First-principles data

r²SCAN+U gives PuLi5O5 [C2/m] a largest spin magnetic moment in an atom-centered sphere of 2.72 Bohr magnetons.
r²SCAN predicts that MnSrAs2 [P4/nmm] has a largest spin magnetic moment in an atom-centered sphere of 3.88 Bohr magnetons.
r²SCAN+U gives FeCdTeO6 [P42nm] a largest spin magnetic moment in an atom-centered sphere of 3.91 Bohr magnetons and a stabilization energy of the best altermagnetic state over the best competing magnetic state of -56 meV per magnetic atom.
r²SCAN predicts that Mn4P3 [C2/m] has a largest spin magnetic moment in an atom-centered sphere of 3.23 Bohr magnetons.
r²SCAN predicts that AlFeMnCr [R3m] has a largest spin magnetic moment in an atom-centered sphere of 3.13 Bohr magnetons.
r²SCAN+U gives VTiLi2O4 [P2/m] a largest spin magnetic moment in an atom-centered sphere of 1.93 Bohr magnetons.
r²SCAN gives AlRh6Mn5 [Immm] a largest spin magnetic moment in an atom-centered sphere of 3.89 Bohr magnetons.
r²SCAN gives InPdLiF6 [P42nm] a largest spin magnetic moment in an atom-centered sphere of 1.43 Bohr magnetons and a stabilization energy of the best altermagnetic state over the best competing magnetic state of -5.2 meV per magnetic atom.
r²SCAN gives AuFeLa3 [C2/m] a largest spin magnetic moment in an atom-centered sphere of 2.51 Bohr magnetons.
r²SCAN gives FeRuSi2 [P4/mmm] a largest spin magnetic moment in an atom-centered sphere of 0.55 Bohr magnetons.
r²SCAN predicts that Ba2MnPd4As3 [P-4m2] has a largest spin magnetic moment in an atom-centered sphere of 4.18 Bohr magnetons.
r²SCAN+U predicts that NaMn2Al5O12 [Pbam] has a largest spin magnetic moment in an atom-centered sphere of 2.52 Bohr magnetons and a stabilization energy of the best altermagnetic state over the best competing magnetic state of -2.0 meV per magnetic atom.
r²SCAN gives MnSc3B7 [Cmcm] a largest spin magnetic moment in an atom-centered sphere of 1.35 Bohr magnetons.
r²SCAN gives VAg6F12 [R-3] a largest spin magnetic moment in an atom-centered sphere of 0.44 Bohr magnetons.
r²SCAN+U gives stibivanite (VSb2O5) [C2/c] a largest spin magnetic moment in an atom-centered sphere of 0.69 Bohr magnetons.
r²SCAN gives Pd9MnSc2 [P4/mmm] a largest spin magnetic moment in an atom-centered sphere of 4.21 Bohr magnetons.
r²SCAN predicts that NiMn2 [I41/amd] has a largest spin magnetic moment in an atom-centered sphere of 3.64 Bohr magnetons, an average spin splitting in the highest 1 eV of occupied states of 0.227 eV, a mean spin-splitting energy over the first 1 eV of the unoccupied bands of 0.11 eV, a maximum current spin polarization of 51 % and a stabilization energy of the best altermagnetic state over the best competing magnetic state of 3.2 meV per magnetic atom.
r²SCAN gives Al5Cr [R-3c] a largest spin magnetic moment in an atom-centered sphere of 1.97 Bohr magnetons, an average spin splitting in the highest 1 eV of occupied states of 0.066 eV, a mean spin-splitting energy over the first 1 eV of the unoccupied bands of 0.093 eV, a maximum current spin polarization of 0.0 % and a stabilization energy of the best altermagnetic state over the best competing magnetic state of 24 meV per magnetic atom.
r²SCAN+rVV10 gives PuNp2Tl3Se6 [C2/m] a largest spin magnetic moment in an atom-centered sphere of 4.88 Bohr magnetons.
r²SCAN+U predicts that Ba3Ti2NbO9 [P-3m1] has a largest spin magnetic moment in an atom-centered sphere of 0.22 Bohr magnetons.
r²SCAN+rVV10 gives TaFr2At6 [I4/mmm] a largest spin magnetic moment in an atom-centered sphere of 0.72 Bohr magnetons.
r²SCAN predicts that HfCoKS3 [P21/m] has a largest spin magnetic moment in an atom-centered sphere of 1.71 Bohr magnetons.
r²SCAN+U+rVV10 gives Cs2RbCrCl6 [Fm-3m] a largest spin magnetic moment in an atom-centered sphere of 2.73 Bohr magnetons.
r²SCAN predicts that TcRbCsO4 [P21/m] has a largest spin magnetic moment in an atom-centered sphere of 0.41 Bohr magnetons.
r²SCAN gives PtMn3 [I4/mmm] a largest spin magnetic moment in an atom-centered sphere of 3.90 Bohr magnetons. When PtMn3 (phase not stated) is measured, the ordered moment is 3 μB (for Mn, 77 K, atomically ordered).
r²SCAN+U gives Cu2Rb3F7 [I4/mmm] a largest spin magnetic moment in an atom-centered sphere of 0.80 Bohr magnetons.
r²SCAN+rVV10 gives GdTlSiSe4 [P21] a largest spin magnetic moment in an atom-centered sphere of 7.00 Bohr magnetons, an average spin splitting in the highest 1 eV of occupied states of 0.010 eV, a mean spin-splitting energy over the first 1 eV of the unoccupied bands of 0.008 eV and a stabilization energy of the best altermagnetic state over the best competing magnetic state of 0.0 meV per magnetic atom.
r²SCAN+U gives MnFrAtO6 [P312] a largest spin magnetic moment in an atom-centered sphere of 2.58 Bohr magnetons.
r²SCAN+U predicts that SrCaCuO3 [C2/m] has a largest spin magnetic moment in an atom-centered sphere of 0.54 Bohr magnetons.
r²SCAN+U gives MgCuAs2O7 [P21/c] a largest spin magnetic moment in an atom-centered sphere of 0.75 Bohr magnetons and a stabilization energy of the best altermagnetic state over the best competing magnetic state of -0.6 meV per magnetic atom.
r²SCAN gives Rh2MnCr [Cmmm] a largest spin magnetic moment in an atom-centered sphere of 3.63 Bohr magnetons.
r²SCAN predicts that Ni2Mg2Y3 [Cmmm] has a largest spin magnetic moment in an atom-centered sphere of 0.17 Bohr magnetons.